First-principles data

Hg3ZnF4 (space group P21/c) | HSE06 hybrid DFT | calculated band gap 1.63 eV
Pa3O(031) (space group Immm, no. 71) | r2SCAN meta-GGA | surface energy 1.43 J/m²
RbCu(SH)2 (space group C2, no. 5) | HSE06 hybrid DFT | calculated least direct gap 4.14 eV
RaCO3(010) (space group Pbcm, no. 57) | r2SCAN+rVV10 | ionization energy 5.24 eV